DFT results

| Crystal | Symmetry | Case | Theory | Remark | Result |
|---|---|---|---|---|---|
| Ga5AlN6 | P3m1 | -1.5% biaxial strain in the (0001) plane | DFT (r2SCAN) | - | directionally averaged hole effective mass (harmonic mean) 0.560 m₀; ΔE vs. the undeformed cell 7.443 meV atom⁻¹; average in-plane stress (σxx + σyy)/2 (tensile > 0) -7.259 GPa |
| rhombohedral BaCuF2Cl2 | R-3m | - | PW91+U | doubtful | electronic DOS in a window of about ±0.2 eV centered on the Fermi energy 0.281 states/eV per atom; DOS spin polarization near EF -97.62 % |
| trigonal SiH | P-3m1 | - | DFT (r2SCAN) | doubtful | directionally averaged hole effective mass (harmonic mean) 0.270 m₀ |
| tetragonal NbZrO4 | P-4m2 | - | DFT (PBE) | - | V/N 11.1 A^3/atom |